Simulation summary

Task: estimate the r2SCAN result for BaSrAg (Pbca, #61).
Answer: quadrupole coupling size (Sr) 16.4 MHz, highest NQR line (Sr) 2.68 MHz, field gradient Vzz (Ag) -2.05 ×10²¹ V/m² and field gradient's asymmetry (Ag) 0.94

Q: What does r2SCAN give for Ba4MnGa2S6F4 (Cmce, #64)?
A: The quadrupole coupling size (Mn) is 9.43 MHz, the highest NQR line (Mn) is 2.59 MHz, the field gradient Vzz (Ga) is -4.62 ×10²¹ V/m², the field gradient's asymmetry (Ga) is 0.24, the quadrupole coupling size (Ga) is 19.1 MHz and the highest NQR line (Ga) is 9.65 MHz.

Task: estimate the r2SCAN result for Sr(NO3)2 (Pa-3).
Answer: quadrupole coupling size (N) 0.222 MHz, highest NQR line (N) 0.167 MHz, field gradient Vzz (O) 21.2 ×10²¹ V/m², field gradient's asymmetry (O) 0.71, quadrupole coupling size (O) 13.1 MHz and highest NQR line (O) 3.64 MHz

Task: estimate the r2SCAN result for TaNbPd6 (Pmm2, #25).
Answer: quadrupole coupling size (Nb) 41.8 MHz and highest NQR line (Nb) 6.96 MHz

Q: What does r2SCAN give for Ca2Rh4InGa3 (P-4m2, #115)?
A: The quadrupole coupling size (In) is 53.2 MHz and the highest NQR line (In) is 8.86 MHz.

Q: What does r2SCAN give for Nb2BeGe (P21/m)?
A: The quadrupole coupling size (Ge) is 6.35 MHz and the highest NQR line (Ge) is 1.04 MHz.

Task: estimate the r2SCAN result for LaMg3Pd2 (P6/mmm, #191).
Answer: quadrupole coupling size (Mg) 8.28 MHz, highest NQR line (Mg) 2.44 MHz, field gradient Vzz (Pd) 3.35 ×10²¹ V/m², field gradient's asymmetry (Pd) 0.00, quadrupole coupling size (Pd) 53.5 MHz and highest NQR line (Pd) 16.1 MHz

Task: estimate the r2SCAN result for BaMgB2O5 (P21/c, #14).
Answer: quadrupole coupling size (Mg) 9.14 MHz and highest NQR line (Mg) 2.64 MHz

Q: What does r2SCAN give for CaCu4Zn4 (I4/m, #87)?
A: The quadrupole coupling size (Cu) is 13.3 MHz, the highest NQR line (Cu) is 6.87 MHz, the field gradient Vzz (Zn) is 7.91 ×10²¹ V/m², the field gradient's asymmetry (Zn) is 0.08, the quadrupole coupling size (Zn) is 23.3 MHz and the highest NQR line (Zn) is 6.99 MHz.

Task: estimate the r2SCAN+rVV10 result for KNaPo5 (Cm).
Answer: quadrupole coupling size (Na) 0.750 MHz and highest NQR line (Na) 0.399 MHz

Q: What does r2SCAN give for Ti2PdSn (I4/mmm, #139)?
A: The quadrupole coupling size (Pd) is 145 MHz, the highest NQR line (Pd) is 43.6 MHz, the field gradient Vzz (Sn) is -12.0 ×10²¹ V/m² and the field gradient's asymmetry (Sn) is 0.00.

Task: estimate the r2SCAN result for BaSrGe4 (Immm, #71).
Answer: quadrupole coupling size (Sr) 22.5 MHz, highest NQR line (Sr) 3.48 MHz, field gradient Vzz (Ge) 7.70 ×10²¹ V/m², field gradient's asymmetry (Ge) 0.87, quadrupole coupling size (Ge) 36.5 MHz and highest NQR line (Ge) 5.69 MHz

Q: What does r2SCAN give for ScRuH (Pmma)?
A: The quadrupole coupling size (Ru) is 20.9 MHz, the highest NQR line (Ru) is 5.85 MHz, the field gradient Vzz (H) is 1.44 ×10²¹ V/m², the field gradient's asymmetry (H) is 0.08, the quadrupole coupling size (H) is 0.099 MHz and the highest NQR line (H) is 0.076 MHz.

Task: estimate the r2SCAN result for Sc10Ge3Bi3 (P-62m, #189).
Answer: quadrupole coupling size (Bi) 263 MHz and highest NQR line (Bi) 43.8 MHz

Q: What does r2SCAN give for CuAu6Al (I4/mmm, #139)?
A: The quadrupole coupling size (Al) is 0.856 MHz and the highest NQR line (Al) is 0.257 MHz.

Q: What does r2SCAN+U give for Sr2CoPtO6 (P21/c, #14)?
A: The quadrupole coupling size (Co) is 147 MHz and the highest NQR line (Co) is 31.4 MHz.